Calculated properties

[hybrid DFT (HSE06)] orthorhombic Ge₃SeTe₂ in Pmmn, #59, (100) biaxial strain, ε = +2%: V/N = 26.7 Å³/atom